crystal & space group & system & theory & remark & result \\
\hline
Ag$_{2}$CuInS$_{4}$ & I$\bar{4}$2m & -0.8% biaxial strain in the (001) plane & PET-OMat-S (machine-learned potential) & - & energy relative to the unstrained cell 0.377 meV/atom; mean in-plane stress, positive in tension -0.333 GPa \\
Sc$_{2}$O$_{3}$ & C2/m & +3.6% shear strain between [001] and [010] & rigid-ion Morse (force field) & - & energy relative to the unstrained cell 3.133 meV/atom; shear stress 2.284 GPa \\
TaZn$_{7}$ & Fm$\bar{3}$m & +3% uniaxial strain along [111] & OFR2 & doubtful & energy relative to the unstrained cell 4.155 meV/atom \\
Ni$_{3}$Cu$_{5}$ & P4mm & +2% uniaxial strain along [110] & PET-OMat-S (machine-learned potential) & - & energy relative to the unstrained cell 2.238 meV/atom; uniaxial stress, positive in tension 2.997 GPa \\
normal spinel MgAl$_{2}$O$_{4}$ & - & -1.5% uniaxial strain along [111] & rigid-ion Morse (force field) & - & energy relative to the unstrained cell 2.008 meV/atom; uniaxial stress, positive in tension -4.532 GPa \\
Ge$_{6}$SSe$_{3}$Te$_{2}$ & P3m1 & +2% biaxial strain in the (0001) plane & PET-MAD-S 1.6 (machine-learned potential) & - & energy relative to the unstrained cell 4.327 meV/atom; mean in-plane stress, positive in tension 1.432 GPa \\
AlB$_{5}$N$_{6}$ & P3m1 & -3.6% biaxial strain in the (10-10) plane, other dimensions held & PET-MAD-S 1.6 (machine-learned potential) & - & energy relative to the unstrained cell 52.09 meV/atom; mean in-plane stress, positive in tension -37.85 GPa \\
C$_{7}$H$_{8}$O$_{2}$Te & P$\bar{1}$ & -0.75% uniaxial strain along [010] & rVV10 & - & energy relative to the unstrained cell 0.083 meV/atom; uniaxial stress, positive in tension -0.214 GPa \\
Pt$_{5}$Ag$_{3}$ & Amm2 & +0.5% biaxial strain in the (001) plane & PET-OMat-S (machine-learned potential) & - & energy relative to the unstrained cell 0.605 meV/atom; mean in-plane stress, positive in tension 1.193 GPa \\
Ta$_{2}$Co & I4/mcm & +0.8% uniaxial strain along [001] & r²SCAN & - & energy relative to the unstrained cell 1.083 meV/atom; uniaxial stress, positive in tension 2.608 GPa \\
InF$_{3}$ & R$\bar{3}$c & +1.5% biaxial strain in the (0001) plane & optB88-vdW & - & energy relative to the unstrained cell 0.074 meV/atom; mean in-plane stress, positive in tension 0.218 GPa \\
In$_{2}$S$_{3}$ & Cc & -4.5% uniaxial strain along [010], other dimensions held & MACE-MPA-0 (machine-learned potential) & - & energy relative to the unstrained cell 8.056 meV/atom; uniaxial stress, positive in tension -2.190 GPa \\
Mg$_{2}$SnSiN$_{4}$ & I$\bar{4}$2m & -0.5% uniaxial strain along [001] & LAK & - & energy relative to the unstrained cell 0.202 meV/atom; uniaxial stress, positive in tension -0.820 GPa \\
D019 MoCo$_{3}$ & P6$_{3}$/mmc & -3% uniaxial strain along [1-100], other dimensions held & EAM (force field) & - & energy relative to the unstrained cell -21.19 meV/atom; uniaxial stress, positive in tension -4.269 GPa \\
UNi$_{4}$Al & F$\bar{4}$3m & +3% biaxial strain in the (001) plane & r2SCAN+rVV10 & - & energy relative to the unstrained cell 15.24 meV/atom; mean in-plane stress, positive in tension 5.925 GPa \\
bcc Fe & Im-3m & +1% biaxial strain in the (110) plane & MACE-MPA-0 (machine-learned potential) & - & energy relative to the unstrained cell 2.854 meV/atom; mean in-plane stress, positive in tension 3.775 GPa \\
Sc$_{4}$AsSe$_{3}$ & Cmmm & +3% uniaxial strain along [010], other dimensions held & SevenNet-l3i5 (machine-learned potential) & - & energy relative to the unstrained cell 8.222 meV/atom; uniaxial stress, positive in tension 4.081 GPa \\
Sb$_{2}$Te$_{3}$ & R$\bar{3}$c & +2% uniaxial strain along [1-100], other dimensions held & r2SCANh & - & energy relative to the unstrained cell -4.565 meV/atom; uniaxial stress, positive in tension -0.425 GPa \\
PtCu3 & P4/nmm & -1.2% biaxial strain in the (001) plane & r²SCAN & doubtful & energy relative to the unstrained cell 1.469 meV/atom \\
Nb$_{4}$Ir$_{4}$Ga$_{2}$BiSb & I$\bar{4}$ & +4.5% shear strain between [110] and [001] & CHGNet 0.3.0 (machine-learned potential) & - & energy relative to the unstrained cell 2.059 meV/atom; shear stress 0.702 GPa \\
Ruddlesden-Popper Ba$_{4}$Zr$_{3}$S$_{10}$ & I4/mmm & +3% uniaxial strain along [110] & PBEsol & - & energy relative to the unstrained cell 5.699 meV/atom; uniaxial stress, positive in tension 2.377 GPa \\
Sn3Ge2Si & P3m1 & -0.75% biaxial strain in the (0001) plane & MACE-MPA-0 (machine-learned potential) & - & energy relative to the unstrained cell 0.782 meV/atom; mean in-plane stress, positive in tension -0.591 GPa \\
gray As & R$\bar{3}$m & +3% uniaxial strain along [11-20] & r2SCAN+D3(BJ) & - & energy relative to the unstrained cell 5.505 meV/atom; uniaxial stress, positive in tension 2.893 GPa \\
Ca$_{2}$CoNi$_{3}$ & C2/m & +3.6% uniaxial strain along [010] & SevenNet-0 (machine-learned potential) & - & energy relative to the unstrained cell 5.154 meV/atom; uniaxial stress, positive in tension 2.920 GPa \\
InGaPSb & P2221 & +3% biaxial strain in the (001) plane & PBEsol & - & energy relative to the unstrained cell 11.94 meV/atom; mean in-plane stress, positive in tension 2.336 GPa \\
MnCu$_{4}$Hg$_{5}$ & P4/mmm & +1.2% biaxial strain in the (001) plane & MACE-MPA-0 (machine-learned potential) & - & energy relative to the unstrained cell 0.261 meV/atom; mean in-plane stress, positive in tension 0.220 GPa \\
Ba2UP2O10 & C2/m & +2.25% biaxial strain in the (100) plane, other dimensions held & r²SCAN & - & energy relative to the unstrained cell 5.156 meV/atom; mean in-plane stress, positive in tension 2.205 GPa \\
Ga$_{6}$As$_{3}$P$_{2}$Sb & Cm & +3% uniaxial strain along [001], other dimensions held & PET-MAD-S 1.6 (machine-learned potential) & - & energy relative to the unstrained cell 8.870 meV/atom; uniaxial stress, positive in tension 3.985 GPa \\
DyAgCu$_{4}$ & F$\bar{4}$3m & -2% biaxial strain in the (111) plane & PET-OMat-S (machine-learned potential) & - & energy relative to the unstrained cell 5.739 meV/atom; mean in-plane stress, positive in tension -3.188 GPa \\
PbCd$_{3}$S$_{4}$ & Pm & +2.25% biaxial strain in the (001) plane & PET-OMat-S+D3(BJ) (machine-learned potential) & - & energy relative to the unstrained cell 5.197 meV/atom; mean in-plane stress, positive in tension 1.456 GPa \\
K$_{3}$AsP$_{2}$ & C2/c & +1.6% uniaxial strain along [100], other dimensions held & vdW-DF & - & energy relative to the unstrained cell 0.803 meV/atom; uniaxial stress, positive in tension 0.450 GPa \\
BeCdZnSe3 & Imm2 & -3.6% uniaxial strain along [010], other dimensions held & MACE-MPA-0 (machine-learned potential) & - & energy relative to the unstrained cell 9.767 meV/atom; uniaxial stress, positive in tension -3.783 GPa \\